SrAlO(BO3) (space group Pccn) / HSE06 / electronic permittivity 2.60 / refractive index 1.61 / birefringence 0.030 / reflectance below the gap 0.055 / electronic polarisability 7.63 Å³ per formula unit
CuGaAlO4 (space group P4122) / r2SCAN and HSE06 / electronic permittivity 3.74 / ionic permittivity 6.70 / refractive index 1.93 / birefringence 0.090 / reflectance below the gap 0.101 / electronic polarisability 7.78 Å³ per formula unit
Ga3AlO6 (space group P-1) / r2SCAN / electronic permittivity 3.55 / ionic permittivity 6.78 / refractive index 1.89 / birefringence 0.031 / reflectance below the gap 0.094 / electronic polarisability 11.2 Å³ per formula unit
Cu2CoSiO5 (space group C2/m) / HSE06 / electronic permittivity 3.60 / refractive index 1.90 / birefringence 0.081 / reflectance below the gap 0.096 / electronic polarisability 11.4 Å³ per formula unit
V2Te2O9 (space group Fdd2) / r2SCAN / electronic permittivity 4.98 / ionic permittivity 15.2 / refractive index 2.23 / birefringence 0.059 / reflectance below the gap 0.145 / electronic polarisability 23.6 Å³ per formula unit
Ba2IrNbO6 (space group Fm-3m) / r2SCAN / electronic permittivity 6.86 / ionic permittivity 14.8 / refractive index 2.62 / birefringence 0.000 / reflectance below the gap 0.200 / electronic polarisability 21.1 Å³ per formula unit
Ca2ScRuO6 (space group P21/c) / HSE06 / electronic permittivity 5.18 / refractive index 2.28 / birefringence 0.034 / reflectance below the gap 0.152 / electronic polarisability 16.4 Å³ per formula unit
Sr4BiAsO (space group I4mm) / r2SCAN and r2SCAN+rVV10 / electronic permittivity 7.35 / ionic permittivity 11.1 / refractive index 2.71 / birefringence 0.086 / reflectance below the gap 0.213 / electronic polarisability 33.4 Å³ per formula unit